{"compound": "hexagonal YFI2", "space_group": "No. 194", "system": "+1.5% biaxial strain in the (11-20) plane", "method": "r2SCAN+D3(BJ)-ATM", "calculated direct gap E_g,dir [eV]": 2.987}